First-principles data

Formula & Symmetry & Theory & Result \\
\hline
Ba2PVN4 & P4mm, tetragonal & WC & near-Fermi-level density of states (DOS, window half-width ≈ 0.2 eV) 0.252 states/eV per atom; spin polarization near the Fermi level 8.54 %; largest local magnetic moment (spin contribution) 0.551 μB \\
MgNb5O12 & C2, monoclinic & r²SCAN & mass per unit volume 3.983 g/cm³; mean nearest-neighbour distance 1.911 Å; lattice parameter a 10.89 Å; unit-cell parameter b 9.635 Å; unit cell dimension c 5.781 Å; interaxial angle β in the conventional cell 110.7 ° \\